At the optB88-vdW level, CsRb3P2Br10 [Pmm2] (at 0.5 GPa) shows a hole mass (harmonic mean over directions) of 1.806 m_e.
According to GLLB-SC, Al6Se5S [P3m1] (+3% biaxial strain in the (0001) plane) has a hole mass (harmonic mean over directions) of 0.674 m_e.
At the r2SCAN+rVV10 level, Sn$_3$CdS$_4$ [P$\bar{4}$3m, No. 215] (remark: doubtful: the gap is so narrow that the bands may be inverted) shows a hole mass (harmonic mean over directions) of 0.613 m_e.
According to rSCAN, PbHg$_3$S$_4$ [P$\bar{4}$3m, No. 215] has a hole mass (harmonic mean over directions) of 1.402 m_e.
According to r²SCAN, a sheet of Hg$_6$TeS$_3$Se$_2$ (biaxially strained in plane by +2.4%) has a hole mass (harmonic mean over directions) of 0.278 m_e, an energy relative to the unstrained cell of 4.006 meV/atom and a mean in-plane stress, positive in tension of 0.890 N/m.
At the r²SCAN level, BiSc$_3$O$_6$ [R$\bar{3}$, No. 148] shows a hole mass (harmonic mean over directions) of 2.334 m_e and a median energy of the optical transitions of 7.177 eV.
At the rev-vdW-DF2 level, As$_4$Se$_2$S$_3$ [C2/c, No. 15] (uniaxial strain ∥ [100]: -3.6%) shows a hole mass (harmonic mean over directions) of 0.279 m_e, a median energy of the optical transitions of 2.977 eV, an energy relative to the unstrained cell of 7.047 meV/atom and a uniaxial stress, positive in tension of -2.558 GPa.
According to r²SCAN, Pb$_2$Cd$_4$SSe$_5$ [P3m1, No. 156] has a hole mass (harmonic mean over directions) of 1.337 m_e.
At the rVV10 level, C$_8$H$_{18}$As$_2$O$_4$ [C2/m, No. 12] (remark: doubtful) shows a hole mass (harmonic mean over directions) of 3.557 m_e.
According to PBEsol, C$_4$Si [R3m, No. 160] (uniaxial strain ∥ [0001]: +1.2%) has a hole mass (harmonic mean over directions) of 0.555 m_e, an energy relative to the unstrained cell of 2.699 meV/atom and a uniaxial stress, positive in tension of 9.635 GPa.
At the TM level, Li$_2$MgCl$_4$ [Cmmm, No. 65] (cell parameters taken from Li$_2$MgBr$_4$) (remark: doubtful) shows a hole mass (harmonic mean over directions) of 2.337 m_e.
At the r²SCAN level, PbZn3SSe3 [Pmm2] (+0.5% uniaxial strain along [010]) (remark: doubtful) shows a hole mass (harmonic mean over directions) of 0.483 m_e.
According to r²SCAN, ZrGeSiN4 [Imma] ((001) biaxial strain, ε = +0.5%) has a hole mass (harmonic mean over directions) of 0.749 m_e, an energy relative to the unstrained cell of 0.641 meV/atom and a mean in-plane stress, positive in tension of 2.121 GPa.
At the PBEsol level, Sr3Bi2O8 [R-3m] (remark: doubtful) shows a hole mass (harmonic mean over directions) of 0.972 m_e.
At the vdW-DF2 level, Pb$_3$SnMgTe$_5$ [R3m, No. 160] (uniaxial strain ∥ [11$\bar{2}$0]: -3%) shows a hole mass (harmonic mean over directions) of 0.246 m_e.
At the rVV10 level, C$_2$H$_8$CoN$_2$O$_4$Te$_2$ [P2$_1$/c, No. 14] (at a pressure of 8 GPa) (remark: doubtful) shows a hole mass (harmonic mean over directions) of 0.638 m_e.
According to LDA, Y6WS12 [R-3] (-2.4% biaxial strain in the (0001) plane) has a hole mass (harmonic mean over directions) of 0.559 m_e.
According to HSE06, BaAlBO$_3$F$_2$ [P6$_3$/m, No. 176] (at a pressure of 12 GPa) (remark: doubtful: two programs disagree under PBEsol) has a hole mass (harmonic mean over directions) of 3.377 m_e.
According to r²SCAN, monoclinic Cu$_2$SiS$_3$ (ε$_{biax}$ = +1.5% in the (001) plane) has a hole mass (harmonic mean over directions) of 0.813 m_e, an energy relative to the unstrained cell of 4.253 meV/atom and a mean in-plane stress, positive in tension of 2.559 GPa.
According to LDA, CaPbSeS [P4mm, No. 99] has a hole mass (harmonic mean over directions) of 0.089 m_e.
According to r2SCAN+SOC, RbAu2PSe4 [I222] has a hole mass (harmonic mean over directions) of 0.708 m_e.
At the r2SCAN+D3(BJ) level, Nb$_3$TeI$_7$ [P3m1, No. 156] (+1.6% strain along the [11$\bar{2}$0] axis, no transverse cell relaxation) (remark: doubtful) shows a hole mass (harmonic mean over directions) of 2.074 m_e.
According to MVS, Fr$_2$AsOF$_5$ [I4mm, No. 107] (remark: doubtful) has a hole mass (harmonic mean over directions) of 3.400 m_e.
According to r²SCAN, ScGa$_3$C$_3$ [P6$_3$/mmc, No. 194] has a hole mass (harmonic mean over directions) of 0.365 m_e.